[r2SCAN+rVV10] amorphous SiO2 network, reaction Si-O + HCl → Si-Cl + H-O of one molecule with one Si-O bond, for cleavage of one 1.62 Å bond selected for a low transition-state energy, where the attacked Si has 4 O neighbors and the departing O has 2 Si neighbors, with an Si–O–Si angle of 128° (remark: a learned potential made the glass; the highest of 2 saddles; a higher saddle may lie on the way): calculated Eg(Γ) at the transition state = 5.47 eV
[r2SCAN+rVV10] amorphous SiCN:H with a hydrogen content of 39 at.% (simulation cell Si36N22C28H54), reaction Si-H + H2O → Si-OH + H2 of one molecule with one Si-H bond, single typical site, bond length 1.49 Å, target Si coordination: 1 H, 1 N, 2 C, leaving H coordination: 1 Si (remark: the glass is a bond-switching model): calculated gamma-point energy gap of the simulation cell before exposure to the molecule = 4.08 eV, calculated supercell band gap at Γ with the unreacted molecule nearby = 4.09 eV, calculated Eg(Γ) at the transition state = 4.08 eV, calculated supercell band gap at Γ in the product state = 4.04 eV
[PBE0-D3(BJ) on r2SCAN+rVV10 geometries] amorphous silicon nitride with 20 at.% incorporated H (SiN:H, simulated as Si44N62H26), reaction Si-H + HBr → Si-Br + H2 of one molecule with one Si-H bond, attack at Si bearing 1 H and 3 N, leaving H attached to 1 Si, one 1.48 Å bond chosen as representative (remark: the glass is a bond-switching model): calculated gamma-point energy gap of the simulation cell before exposure to the molecule = 6.01 eV, calculated supercell band gap at Γ with the unreacted molecule nearby = 5.97 eV, calculated Eg(Γ) at the transition state = 4.39 eV, calculated supercell band gap at Γ in the product state = 5.95 eV
[PBE0-D3(BJ) on r2SCAN+rVV10 geometries] organosilicate glass (SiCOH) with one methyl group to three Si (modelled as Si30C10O55H30), reaction Si-CH3 + H2 → Si-H + CH4 of one molecule with one Si-CH3 bond, at one 1.84 Å bond picked as typical, with the attacked Si bonded to 3 O and 1 C, and the leaving C to 3 H and 1 Si at angles of 111°, 111° and 111° to the bond (remark: the glass is a bond-switching model): calculated gamma-point energy gap of the simulation cell before exposure to the molecule = 8.08 eV, calculated supercell band gap at Γ with the unreacted molecule nearby = 8.13 eV, calculated Eg(Γ) at the transition state = 6.38 eV, calculated supercell band gap at Γ in the product state = 8.12 eV
[PBE0-D3(BJ) on r2SCAN+rVV10 geometries] amorphous Si28B6P4O75 (BPSG, 3 B : 2 P : 14 Si), reaction P-O + H2 → P-H + H-O of one molecule with one P-O bond, single representative site, bond length 1.56 Å, bond angle 147° at the leaving O, nearest neighbors 4 O for the attacked P and 1 P and 1 Si for the leaving O (remark: the glass is a bond-switching model; the highest of 2 saddles; the H passes by way of another atom; a higher saddle may lie on the way): calculated Eg(Γ) at the transition state = 6.57 eV